{"compound": "Ga2Mg2S2Se3", "space_group": "P-3m1", "system": "two-dimensional structure, 2L", "method": "r²SCAN+rVV10", "electron band mass [m0]": 0.14}
{"compound": "Pb2SeTe", "space_group": "I41/amd", "method": "DFT-HSE06", "threshold energy for strong absorption (10 per micrometer) [eV]": 1.699, "power reflection coefficient at 589 nm [%]": 57.17, "index of refraction n for 589 nm light": 6.608, "imaginary part of the refractive index at 589 nm": 1.957, "index of refraction n for 193 nm light": 0.972, "imaginary part of the refractive index at 193 nm": 1.248}
{"compound": "In4Se3S2", "space_group": "C2/m", "method": "BEEF-vdW", "remark": "doubtful: it includes the strain energy of another functional's geometry", "formation energy from the elements [eV per atom]": -0.47}
{"compound": "La2PdIn2 intermetallic", "space_group": "C2/m", "method": "DFT-PBEsol", "average DOS within approximately ±0.2 eV of the Fermi level [states/eV per atom]": 0.799}
{"compound": "LiNbO3-type magnesium titanium trioxide", "space_group": "R3c", "method": "DFT (LDA)", "hole effective mass mh* harmonically averaged over directions [m0]": 1.870}
{"compound": "vanadium disilicide (VSi2)", "space_group": "P3212", "method": "MS-PBEl", "average DOS within approximately ±0.4 eV of the Fermi level [states/eV per atom]": 0.445}
{"compound": "ZrTiCu intermetallic", "space_group": "P4/nmm", "system": "Hf at the Ti position, on 1 of 8 sublattice sites", "method": "r²SCAN-L", "remark": "doubtful: it includes the strain energy of another functional's geometry", "substitution energy E_sub [eV]": -0.02}
{"compound": "VCl3", "space_group": "P-31m", "method": "PBEsol+SOC", "average DOS within approximately ±0.2 eV of the Fermi level [states/eV per atom]": 1.029, "largest on-site spin moment [μ_B]": 1.867, "largest absolute orbital contribution to an atom's magnetic moment [μ_B]": 0.062}
{"compound": "Ba4SrGaAl5 intermetallic", "space_group": "P-6m2", "system": "Zn at the Ga position, on 1 of 4 sublattice sites", "method": "DFT-r2SCAN", "substitution energy E_sub [eV]": 0.69}
{"compound": "AgCu9 intermetallic", "space_group": "P4/mmm", "system": "(110) facet, t_film = 5.5 Å", "method": "DFT-r2SCAN", "surface energy [J m-2]": 1.56}
{"compound": "Co3Ni2Ag intermetallic", "space_group": "P-6m2", "system": "(11-20) facet, t_film = 7.6 Å", "method": "DFT-HSE06", "remark": "doubtful: the cells may be in different spin or electronic states, so their differences needn't come from the stated change", "net magnetic moment μ [μ_B/atom]": 1.27}
{"compound": "zirconium iridium phosphide (ZrIrP)", "space_group": "P31m", "system": "Ru at the Ir position, on 1 of 9 sublattice sites", "method": "DFT-r2SCAN", "unit-cell edge length a [angstrom]": 6.401, "c [angstrom]": 3.917, "average distance from the dopant site to its 12 nearest neighbors [angstrom]": 2.779, "volume change per atom [%]": -0.133}